Task: estimate the TASK result for face-centered cubic Rn.
Answer: conduction-band effective mass 0.39 m_e